Simulation summary

Within DFT-PBEsol, CdSiH₆ (R3̄, #148) is found to have a density of states within about 0.2 eV of the Fermi level of 0.089 states/eV per atom, a shear modulus (Hill average) of 19.58 GPa, a Young's modulus (Hill average) of 45.87 GPa, an elastic constant C11 of 41.60 GPa, an elastic constant C12 of 2.99 GPa and an elastic constant C13 of 16.23 GPa.

Within DFT-r2SCAN, Ti₂Pt₃Ni₃ intermetallic (Pmmm, #47) (+1% uniaxial strain along [010]) (remark: doubtful: the average over energy may be far from the value at the Fermi level itself, and can even change the other way) is found to have a density of states within about 0.2 eV of the Fermi level of 0.296 states/eV per atom.

VMoNi₈ intermetallic (P4/m, #83) (+0.8% uniaxial strain along [100]) was studied in DFT-r2SCAN, where its density of states within about 0.2 eV of the Fermi level equals 1.107 states/eV per atom, its energy relative to the unstrained cell equals 0.350 meV/atom and its uniaxial stress, positive in tension equals 1.428 GPa.

YCd₄ intermetallic (Pmma, #51) was studied in v2-sregTM, where its density of states within about 0.2 eV of the Fermi level equals 0.481 states/eV per atom.

Within DFT-PBEsol, FeNi₄Zn₃ intermetallic (P4/mmm, #123) (+2% biaxial strain in the (001) plane, other dimensions held) is found to have a density of states within about 0.2 eV of the Fermi level of 0.553 states/eV per atom, a spin polarisation near the Fermi level of -34.45 %, a largest spin moment on one atom of 2.685 μB, a magnetocrystalline anisotropy (positive for an easy axis) of 0.008 meV/atom, a magnetocrystalline anisotropy per volume (positive for an easy axis) of 0.114 MJ/m³ and an orbital moment of the most magnetic element of 0.066 μB.

Sc3CoPt2 (P4/mmm) (at 8 GPa) was studied in r2SCAN-L, where its density of states within about 0.2 eV of the Fermi level equals 0.471 states/eV per atom and its spin polarisation near the Fermi level equals 9.63 %.

LaHgPb intermetallic (P6₃mc, #186) was studied in HISS, where its density of states within about 0.2 eV of the Fermi level equals 0.581 states/eV per atom.

Within v2-sregTM, Y₂PdPb intermetallic (P2₁/m, #11) is found to have a density of states within about 0.2 eV of the Fermi level of 0.382 states/eV per atom.